Simulation summary

In<sub>3</sub>PAsSb in Imm2, (100) surface plane, t<sub>film</sub> = 11.1 Å
functional: SevenNet-0 (machine-learned potential)
specific surface energy: 0.37 J/m^2

zirconium dioxide in P4<sub>2</sub>/nmc, (100) surface plane, t<sub>film</sub> = 10.8 Å
functional: PBEsol
specific surface energy: 1.18 J/m^2
lab value: ZrO2 (tetragonal, P42/nmc): mean surface energy 0.9 J/m² (powder, nanostructure, surface enthalpy, nanocrystalline, area from XRD crystallite size, oxide melt solution calorimetry)

KInS<sub>2</sub> in I-42d, (110) surface plane, t<sub>film</sub> = 10.1 Å
functional: PBEsol
specific surface energy: 0.40 J/m^2

SrPdCdGa<sub>2</sub> in P4/nmm, (110) surface plane, t<sub>film</sub> = 4.4 Å
functional: revPBE
remark: doubtful: it includes the strain energy of another functional's geometry
specific surface energy: 0.78 J/m^2

CoAsP in P2<sub>1</sub>
functional: PBE
shortest interatomic distance d<sub>min</sub>: 2.238 Å

W<sub>2</sub>MoGe<sub>2</sub>Si<sub>4</sub> in Fmm2
functional: r²SCAN
enthalpy of formation: -0.20 eV atom⁻¹

Sc<sub>2</sub>TaNbO<sub>8</sub> in P2
functional: PBE
remark: doubtful
harmonic average of the effective mass of holes over crystal directions: 2.942 mₑ

Ag2Ni3Sn2 in Cm
functional: PBEsol
enthalpy of formation: 0.01 eV atom⁻¹

NbW in P21/m, (001) surface, 15.9 Å film
functional: PBE
specific surface energy: 2.75 J/m^2

ordered Sn<sub>0.5</sub>Si<sub>0.5</sub> in Pmma, (100) surface plane, 8.4 Å thick hydrogen-passivated film
functional: PBE+D3(BJ)
CBM depth below vacuum: 3.52 eV

ordered Sc<sub>0.625</sub>Al<sub>0.375</sub>N in P-6m2, V<sub>N</sub> (q = 0) (site 4 of 5), 48-atom supercell, elemental reference states
functional: LDA
remark: doubtful: it includes the strain energy of another functional's geometry
defect formation energy: 4.04 eV

3R-Nb<sub>2</sub>CS<sub>2</sub>, 2D sheet, 1-layer slab
functional: optB88-vdW
N(E) within ~0.2 eV of E<sub>F</sub>: 0.294 states/eV per atom

silica in C2
functional: PBEsol
lattice constant a: 7.631 Å
unit-cell edge length b: 12.01 Å
cell parameter along the c axis: 4.938 Å
β (conventional cell): 113.8 degrees

Al<sub>3</sub>As<sub>2</sub>Sb in P3m1, (11-20) surface plane, t<sub>film</sub> = 8.3 Å
functional: PBE
CBM depth below vacuum: 4.23 eV

epsilon-Cu<sub>3</sub>Sn in Pmmn, (100) surface plane, t<sub>film</sub> = 6.4 Å
functional: PBEsol
specific surface energy: 1.11 J/m^2

AlSb in F-43m, P substituting for Sb, 1 in 16
functional: LDA
remark: doubtful: it includes the strain energy of another functional's geometry
substitution energy E<sub>sub</sub>: -0.58 eV

cupric oxide in P4<sub>2</sub>/mmc, (101) surface plane, t<sub>film</sub> = 7.6 Å
functional: vdW-DF2
remark: doubtful: it includes the strain energy of another functional's geometry
specific surface energy: 0.73 J/m^2

Be<sub>2</sub>Zn<sub>4</sub>Te<sub>2</sub>SSe<sub>3</sub> in Cm
functional: PBE
harmonic average of the effective mass of holes over crystal directions: 0.274 mₑ

PbCaZrTiO<sub>6</sub> in I-4
functional: LDA
enthalpy of formation: -3.26 eV atom⁻¹

CeLaSb<sub>2</sub>Te<sub>2</sub> in P4mm, V<sub>Te</sub> (q = 0) (next to 4 Ce and 1 La), supercell of 24 atoms
functional: PBEsol
mean radial shift ⟨Δr⟩ of the defect's first neighbours (negative if inward): 0.088 Å
maximum host-atom displacement Δr<sub>max</sub>: 0.091 Å

Fe<sub>3</sub>NiB<sub>2</sub> in Fmm2
functional: MACE-MPA-0 (machine-learned potential)
lowest q = 0 optical phonon frequency ν<sub>opt</sub> (minus sign if imaginary): 77.27 cm⁻¹

CdInAlO<sub>4</sub> in R3m
functional: PBEsol
lattice constant a: 3.321 Å
cell parameter along the c axis: 27.00 Å
mass per unit volume: 6.149 g/cm³
mean nearest-neighbor separation: 1.997 Å
shortest interatomic distance d<sub>min</sub>: 1.844 Å

CSi<sub>3</sub> in Cm
functional: PET-OMAD-S (machine-learned potential)
volume per atom: 14.5 Å^3/atom

Ge2SiN4 in Pm, Al substituting for Ge (site 2 of 4), 1 in 8
functional: HSEsol
theoretical width of the largest electronic gap close to E<sub>F</sub>: 3.545 eV
theoretical HOMO-LUMO energy gap ΔE<sub>HL</sub>: 0.000 eV

K2NiF4-type Sr<sub>2</sub>CrO<sub>4</sub>, (001) surface plane, t<sub>film</sub> = 6.3 Å
functional: r²SCAN
work function Φ: 2.94 eV

AgInSTe in R3m, V<sub>In</sub> (q = 0), supercell of 28 atoms
functional: PBEsol
mean radial shift ⟨Δr⟩ of the defect's first neighbours (negative if inward): 0.050 Å
maximum host-atom displacement Δr<sub>max</sub>: 0.321 Å

TiVCo2Si2 in Pmn21
functional: r²SCAN
N(E) within ~0.4 eV of E<sub>F</sub>: 0.731 states/eV per atom

Sc6FeSb2 in P-62m
functional: PBE
N(E) within ~0.4 eV of E<sub>F</sub>: 0.989 states/eV per atom

titanium disilicide in C2/c, In<sub>Si</sub> (12-fold site), 1-in-20 replacement
functional: PBEsol
substitution energy E<sub>sub</sub>: 1.59 eV

Be<sub>2</sub>GeSiAs<sub>4</sub> in I-4, Si<sub>Be</sub> (q = 0) (site 2 of 2), 40-atom supercell, elemental reference states
functional: MACE-MPA-0 (machine-learned potential)
defect formation energy: 0.89 eV

YAuO<sub>2</sub> in P6<sub>3</sub>/mmc, V<sub>O</sub> (q = 0), biaxially strained by -1.5% in the (0001) plane, supercell of 32 atoms, pure-element chemical potentials
functional: RPBE
remark: doubtful: it includes the strain energy of another functional's geometry
defect formation energy: 3.08 eV

NbWS4 in P-6m2, Sb substituting for S (next to 3 W), 1 in 16
functional: PBE
remark: doubtful: it includes the strain energy of another functional's geometry
substitution energy E<sub>sub</sub>: 2.66 eV